DFT results

InAl3P4 (#215), point defect Rh_In, chemically ordered alloy / HSE (remark: less sure for a partly filled d or f shell; the host's gap may be too narrow) / donor level (+/0) above E_v: 0.78 eV / donor level (+/0) below E_c: 1.63 eV / acceptor level (0/-) above E_v: 1.18 eV / acceptor level (0/-) below E_c: 1.22 eV
the reaction SiH2Cl2* → SiHCl2* + H* on Si-terminated MnP-type RhSi(011) (axes b < a < c) precovered with 4.4 CH2CHCH2 per nm², 1.58 nm² cell / harmonic transition-state theory on optB88-vdW//rev-vdW-DF2 (remark: the same calculation in rev-vdW-DF2 missed its lab check on clean surfaces' barriers; the layer rearranges into a higher form than its reference, and a lower one may exist; DFT didn't follow the whole path) / log10 of the rate constant of the forward reaction in s⁻¹ at 200 °C: -3.0 / log10 of the rate constant of the forward reaction in s⁻¹ at 300 °C: -0.5 / log10 of the rate constant of the forward reaction in s⁻¹ at 400 °C: 1.3 / log10 of the backward rate constant in site⁻¹ s⁻¹ at 300 °C and unit coverages: -0.3 / log10(s_r) at 300 °C, with s_r the reactive sticking coefficient without blocking by the layer: -12.1
Ge, (Sn_Ge + H_i) complex, at the measured lattice, charge 0, spin 1/2, about C3v symmetry, nucleus: Ge with 4 Ge at 2.45 Å, 6.26 Å from the atom with the most spin, mean of 3 alike / HSE (remark: this charge is never the stable one; sensitive to the k-mesh) / Voronoi atomic spin population ρ: 0.013 electrons / PAW-sphere s spin population of the atom: 0.002 electrons / atomic p spin population ρ_p (PAW sphere): 0.006 electrons
inward diffusion of H at hexagonal MoSi2(10-11) terminated by Si, 1.4 H atoms per nm², from the lowest-energy adsorption site to the lowest-energy subsurface site at depth ≤ 2.15 Å / BEEF-vdW on rescaled rev-vdW-DF2 geometries (remark: not checked against measurements) / E_a (overall, without ZPE): 1.14 eV
α-cristobalite SiO2(101) with 2.4 OSiMe3 and 2.4 OH per nm², C atom (in a molecule with no bond to the surface; bonded to O and 2 C; one of 2 alike) of intact adsorbed 2,2,6,6-tetramethyl-3,5-heptanedione (enol), coverage 0.61 per nm² / PBEsol ΔSCF on r2SCAN+rVV10 geometries (remark: not checked against measurements; one of several forms of this termination) / core-level C 1s binding-energy shift (relative to C bonded to O and 2 C in gaseous Hthd, a mean over 2 such atoms): -0.13 eV
amorphous Ga-Zn oxide (Ga:Zn = 1:1), O atom (bonded to 1 Ga and 2 Zn; 3.87 Å from the defect) at an O vacancy holding one H (charge -1; as H on metal; the missing O was bonded to 2 Ga and 1 Zn; nearest metals Ga at 1.4 Å, Ga at 2.0 Å, Zn at 2.0 Å, Ga at 3.3 Å and Ga at 3.5 Å) / HSE06 on r2SCAN geometries (remark: such values missed their lab check; a learned potential made the glass; metals trap two of the electrons; includes a lasting rearrangement of the glass) / ¹⁷O quadrupolar coupling constant C_Q: 4.77 MHz
F-covered Si(111) at 15.6 F atoms/nm², starting from the clean (2×2) reconstruction with adatoms and rest atoms, lateral cell area of 1.53 nm² / r2SCAN+rVV10 (remark: a rebuilt layer, which a real surface needn't reach; from a provisional projection) / mean ICOHP per F-Si bond, added F with 1 Si neighbors: -8.74 eV / average F–Si ICOBI of added F atoms coordinated to 1 Si: 0.69
a-GaZnO (Ga:Zn = 2:1), Ga atom (with a share of the trapped electrons; neighbours O at 1.87, 1.90 and 1.91 Å; nearest metal Ga at 2.41 Å; 2.29 Å from the defect) at interstitial H (charge -1; as a hydroxyl; nearest metals Ga at 2.3 Å, Zn at 2.5 Å, Ga at 2.7 Å, Zn at 2.8 Å and Ga at 2.9 Å) / r²SCAN (remark: a learned potential made the glass; metals trap two of the electrons) / defect-induced increase in the s-electron population of the atom's sphere: 0.12
InP (F-43m), Te on P's site at the P core of the 90° Shockley partial, Burgers vector 1/6⟨112⟩, line along ⟨110⟩, glide plane (111), core structure: glide set, with the double-period reconstruction, one defect per 16.7 Å of line / r²SCAN / nearest-neighbour distance of Te in the bulk, charge state +1: 2.86 angstrom / Löwdin charge of Te in the bulk, charge state +1: 0.07 e
(001) CuCl2 surface, reaction Cu* + 2 Cl* + 2 NH3(g) → Cu vacancy + Cu(NH2)2(g) + 2 HCl(g) at a top Cu atom (originally bonded to 4 Cl), lateral cell area of 1.67 nm² / r2SCAN+rVV10 (remark: this method missed its lab check on which materials etch; a lower magnetic state may exist) / overall reaction energy per removed atom: 5.05 eV
α-Ga2O3, point defect Cr_Ga, neutral defect with 3 unpaired electrons, directionally averaged / HSE06 (partly with r2SCAN force constants) + T-matrix and Boltzmann transport (remark: the same calculation in r2SCAN missed its lab check; leaves out scattering by the defect's spin or reorientation) / defect concentration n_d that lowers κ_L by 10% at room temperature: 6.5e+20 cm⁻³
t-ZrO2 (101) slab in vacuum (P42/nmc, 6 cation layers), indexing cell 3.6 × 3.6 × 5.2 Å, adsorbates: none, defects per 45 Å² cell: 2 Sc_Zr and 1 V_O, dopant location: middle layers / r2SCAN+rVV10 (remark: not checked against measurements; the doped film is only metastable; includes a rearrangement of a face) / solution energy of Sc taking up bixbyite Sc2O3 and giving off monoclinic ZrO2: 0.521 eV per Sc / doping-induced change in vacuum-level offset (absolute value): 0.36 eV